| Formula | System | Functional | Remark | Result |
|---|---|---|---|---|
| a-InGaZnO4 (cooling rate 3 K/ps) | Ga atom (bonded to 5 O; 3.44 Å from the defect) at an O vacancy (charge 0; the missing O was bonded to 1 In and 2 Ga; nearest metals Ga at 1.7 Å, In at 1.9 Å, Ga at 2.4 Å, In at 3.3 Å and Ga at 3.4 Å) | DFT (r2SCAN) | such values missed their lab check; a learned potential made the glass | quadrupole interaction constant C_Q of the ⁷¹Ga nucleus -9.5 MHz; asymmetry parameter η of the electric field gradient tensor 0.77 |
| In-Ga-O in the amorphous phase (In:Ga at. ratio 1:2) | Ga atom (bonded to 4 O at 1.84 to 1.89 Å), pristine structure from quench run 1 | HSE06 on r²SCAN geometries | such values missed their lab check; a learned potential made the glass | quadrupole interaction constant C_Q of the ⁷¹Ga nucleus -19.6 MHz |
| In-Ga-O in the amorphous phase (In:Ga at. ratio 3:1) | Ga atom (bonded to 4 O; 2.95 Å from the defect) at interstitial H (charge +1; as a hydroxyl; nearest metals In at 2.7 Å, In at 2.8 Å, In at 2.8 Å, Ga at 3.0 Å and In at 3.2 Å) | LAK on r²SCAN geometries | such values missed their lab check; a learned potential made the glass; includes a lasting rearrangement of the glass | quadrupole interaction constant C_Q of the ⁷¹Ga nucleus 17.7 MHz |
| amorphous In-Ga-Zn oxide (In:Ga:Zn = 10:1:1) | Ga atom (bonded to 4 O at 1.83 to 1.89 Å), defect-free, quenched sample 3 | DFT (r2SCAN) | such values missed their lab check; a learned potential made the glass; the sign means little, as η is near 1 | quadrupole interaction constant C_Q of the ⁷¹Ga nucleus 8.4 MHz; asymmetry parameter η of the electric field gradient tensor 0.99 |
| amorphous multicomponent oxide with In, Ga and Zn cations in a mole ratio of 2:1:1 | Ga atom (bonded to 5 O; 3.97 Å from the defect) at an O vacancy holding one H (charge -1; as H on metal; the missing O was bonded to 3 In and 1 Zn; nearest metals Ga at 1.6 Å, In at 1.7 Å, In at 2.4 Å, Zn at 3.0 Å and In at 3.6 Å) | HSE06 on r²SCAN geometries | such values missed their lab check; a learned potential made the glass; metals trap two of the electrons, and in HSE06 such forms are almost never as stable as charge +1; the sign means little, as η is near 1 | quadrupole interaction constant C_Q of the ⁷¹Ga nucleus 9.7 MHz |
| amorphous multicomponent oxide with In, Ga and Zn cations in a mole ratio of 1:3:2 | Ga atom (bonded to 5 O; to 4 O without the defect; 3.78 Å from the defect) at interstitial H (charge -1; as H on metal; nearest metals Zn at 1.7 Å, Zn at 1.7 Å, Zn at 2.4 Å, Zn at 3.1 Å and In at 3.1 Å) | HSE06 on r²SCAN geometries | such values missed their lab check; a learned potential made the glass; usually not the lowest form at this charge | quadrupole interaction constant C_Q of the ⁷¹Ga nucleus 9.9 MHz |
| Ga-Zn-O in the amorphous phase (Ga:Zn at. ratio 1:1) | Ga atom (neighbours O at 1.78, 1.84 and 1.85 Å; H at 1.67 Å; nearest metal Ga at 2.76 Å; 1.67 Å from the defect) at an O vacancy holding one H (charge +1; as H on metal; the missing O was bonded to 3 Ga; nearest metals Ga at 1.7 Å, Ga at 2.0 Å, Ga at 2.7 Å, Zn at 3.2 Å and Zn at 3.2 Å) | HSE06 on r²SCAN geometries | such values missed their lab check; a learned potential made the glass | quadrupole interaction constant C_Q of the ⁷¹Ga nucleus 20.9 MHz; asymmetry parameter η of the electric field gradient tensor 0.89 |
| In-Ga-O in the amorphous phase (In:Ga at. ratio 1:1) | Ga atom (bonded to 5 O at 1.86 to 2.01 Å), pristine structure from quench run 2 | HSE06 on r²SCAN geometries | such values missed their lab check; a learned potential made the glass | quadrupole interaction constant C_Q of the ⁷¹Ga nucleus 9.4 MHz |
| amorphous In-Ga-Zn oxide (In:Ga:Zn = 2:1:3) | Ga atom (bonded to 5 O at 1.88 to 2.01 Å), defect-free, quenched sample 1 | DFT (r2SCAN) | such values missed their lab check; a learned potential made the glass | quadrupole interaction constant C_Q of the ⁷¹Ga nucleus 22.0 MHz; asymmetry parameter η of the electric field gradient tensor 0.17 |
| non-crystalline Ga2O3 | Ga atom (bonded to 5 O at 1.84 to 2.11 Å), pristine structure from quench run 3 | DFT (r2SCAN) | such values missed their lab check; a learned potential made the glass | quadrupole interaction constant C_Q of the ⁷¹Ga nucleus -13.3 MHz; asymmetry parameter η of the electric field gradient tensor 0.89 |
| amorphous multicomponent oxide with In, Ga and Zn cations in a mole ratio of 3:1:1 | Ga atom (bonded to 4 O; 3.23 Å from the defect) at interstitial H (charge -1; as H on metal; nearest metals In at 1.9 Å, In at 1.9 Å, Ga at 2.7 Å, Zn at 3.0 Å and Zn at 3.0 Å) | DFT (r2SCAN) | such values missed their lab check; a learned potential made the glass; usually not the lowest form at this charge; includes a lasting rearrangement of the glass | quadrupole interaction constant C_Q of the ⁷¹Ga nucleus -19.5 MHz; asymmetry parameter η of the electric field gradient tensor 0.18 |
| amorphous multicomponent oxide with In, Ga and Zn cations in a mole ratio of 1:4:1 | Ga atom (bonded to 4 O; 3.70 Å from the defect) at an O vacancy (charge 0; the missing O was bonded to 3 Ga; nearest metals Ga at 1.5 Å, Ga at 1.7 Å, Ga at 2.3 Å, Ga at 3.1 Å and Zn at 3.1 Å) | HSE06 on r²SCAN geometries | such values missed their lab check; a learned potential made the glass; the sign means little, as η is near 1 | quadrupole interaction constant C_Q of the ⁷¹Ga nucleus -28.6 MHz |
| amorphous multicomponent oxide with In, Ga and Zn cations in a mole ratio of 2:3:1 | Ga atom (bonded to 5 O at 1.88 to 2.03 Å), pristine structure from quench run 1 | r²SCAN with semicore states | such values missed their lab check; a learned potential made the glass; the sign means little, as η is near 1 | quadrupole interaction constant C_Q of the ⁷¹Ga nucleus 11.9 MHz |
| amorphous In-Ga-Zn oxide (In:Ga:Zn = 2:1:2) | Ga atom (bonded to 5 O at 1.86 to 2.09 Å), defect-free, quenched sample 1 | HSE06 on r²SCAN geometries | such values missed their lab check; a learned potential made the glass | quadrupole interaction constant C_Q of the ⁷¹Ga nucleus 27.1 MHz |
| amorphous multicomponent oxide with In, Ga and Zn cations in a mole ratio of 3:1:2 | Ga atom (neighbours O at 1.84, 1.84, 1.87 and 1.87 Å; nearest metal Zn at 2.86 Å; 3.72 Å from the defect) at interstitial H (charge +1; as a hydroxyl; nearest metals Zn at 2.3 Å, Zn at 2.3 Å, Zn at 2.5 Å, In at 2.6 Å and In at 2.7 Å) | DFT (r2SCAN) | such values missed their lab check; a learned potential made the glass | quadrupole interaction constant C_Q of the ⁷¹Ga nucleus 10.9 MHz; asymmetry parameter η of the electric field gradient tensor 0.31 |
| amorphous multicomponent oxide with In, Ga and Zn cations in a mole ratio of 2:2:1 | Ga atom (bonded to 4 O at 1.80 to 1.90 Å), pristine structure from quench run 4 | HSE06 on r²SCAN geometries | such values missed their lab check; a learned potential made the glass | quadrupole interaction constant C_Q of the ⁷¹Ga nucleus 13.7 MHz |
| Ga-Zn-O in the amorphous phase (Ga:Zn at. ratio 5:1) | Ga atom (bonded to 5 O; 3.17 Å from the defect) at an O vacancy holding one H (charge -1; as H on metal; the missing O was bonded to 3 Ga; nearest metals Ga at 1.5 Å, Ga at 1.7 Å, Ga at 2.1 Å, Ga at 3.2 Å and Ga at 3.4 Å) | DFT (r2SCAN) | such values missed their lab check; a learned potential made the glass; metals trap two of the electrons, and in HSE06 such forms are almost never as stable as charge +1 | quadrupole interaction constant C_Q of the ⁷¹Ga nucleus 19.8 MHz; asymmetry parameter η of the electric field gradient tensor 0.79 |
| amorphous In-Ga-Zn oxide (In:Ga:Zn = 1:1:4) | Ga atom (bonded to 4 O; to 5 O without the defect; 1.90 Å from the defect) at an O vacancy (charge +2; the missing O was bonded to 1 In, 1 Ga and 1 Zn; nearest metals Ga at 1.9 Å, In at 2.1 Å, Zn at 2.3 Å, Zn at 3.2 Å and Zn at 3.3 Å) | LAK on r²SCAN geometries | such values missed their lab check; a learned potential made the glass; includes a lasting rearrangement of the glass | quadrupole interaction constant C_Q of the ⁷¹Ga nucleus -11.0 MHz |
| amorphous Ga-Zn oxide (Ga:Zn = 1:5) | Ga atom (bonded to 4 O; 3.94 Å from the defect) at an O vacancy holding one H (charge -1; as H on metal; the missing O was bonded to 4 Zn; nearest metals Zn at 1.4 Å, Zn at 1.6 Å, Zn at 1.8 Å, Zn at 2.2 Å and Zn at 3.6 Å) | HSE06 on r²SCAN geometries | such values missed their lab check; a learned potential made the glass; metals trap two of the electrons, and in HSE06 such forms are almost never as stable as charge +1 | quadrupole interaction constant C_Q of the ⁷¹Ga nucleus 25.5 MHz |
| In-Ga-O in the amorphous phase (In:Ga at. ratio 1:5) | Ga atom (bonded to 5 O; 2.91 Å from the defect) at interstitial H (charge +1; as a hydroxyl; nearest metals Ga at 2.4 Å, Ga at 2.6 Å, In at 2.7 Å, Ga at 2.9 Å and Ga at 3.6 Å) | LAK on r²SCAN geometries | such values missed their lab check; a learned potential made the glass | quadrupole interaction constant C_Q of the ⁷¹Ga nucleus -20.1 MHz |
| amorphous multicomponent oxide with In, Ga and Zn cations in a mole ratio of 1:1:2 | Ga atom (bonded to 6 O; 3.80 Å from the defect) at interstitial H (charge +1; as a hydroxyl; nearest metals Zn at 2.2 Å, Zn at 2.5 Å, In at 2.6 Å, In at 2.8 Å and In at 2.8 Å) | HSE06 on r²SCAN geometries | such values missed their lab check; a learned potential made the glass | quadrupole interaction constant C_Q of the ⁷¹Ga nucleus -12.5 MHz |
| amorphous multicomponent oxide with In, Ga and Zn cations in a mole ratio of 4:2:3 | Ga atom (bonded to 4 O; 3.29 Å from the defect) at an O vacancy holding one H (charge +1; as H on metal; the missing O was bonded to 3 In and 1 Zn; nearest metals In at 2.1 Å, In at 2.3 Å, Zn at 2.3 Å, In at 2.4 Å and Zn at 3.2 Å) | HSE06 on r²SCAN geometries | such values missed their lab check; a learned potential made the glass | quadrupole interaction constant C_Q of the ⁷¹Ga nucleus 17.0 MHz |